Formula, System, Theory, Remark, "Energy of the transition state less that on the clean surface, both relative to the gas [eV]"
the reaction Co(tmeda)Cl2* → Co(CH3N(CH2)CH2CH2N(CH3)CH3)Cl2* + H* on Co/Si-terminated CoSi(100) precovered with 5.1 CH3 per nm², "1.56 nm² cell, tmeda: tetramethylethylenediamine", optB88-vdW//rev-vdW-DF2, "the same calculation in rev-vdW-DF2 missed its lab check on clean surfaces' barriers; the barrier may be too low, as DFT didn't follow the whole path; the clean surface was searched harder than the layer; it binds differently on the clean surface", 1.95